Computed values

perovskite SrZrO<sub>3</sub> with 1 Zr replaced by Y and 1 O by F in a supercell of 8 formula units, stress-free P1 cell, most stable ordering found, pseudocubic frame with a ≤ b ≤ c; PBEsol on r²SCAN+rVV10 geometries (remark: not checked against measurements); ⟨Z*<sub>aa</sub>⟩ of F: -2.26 e; average F Born charge Z* parallel to b: -1.32 e; Born effective charge along c averaged over all F ions: -1.21 e
perovskite BaZrO<sub>3</sub> with 1 Zr replaced by Y and 1 O by F in a supercell of 8 formula units, lowest-energy config. found, stress = 0, SG Cm, pseudocubic a ≤ b ≤ c; PBEsol on r²SCAN+rVV10 geometries (remark: not checked against measurements); ⟨Z*<sub>aa</sub>⟩ of F: -2.42 e; average F Born charge Z* parallel to b: -1.31 e; Born effective charge along c averaged over all F ions: -1.31 e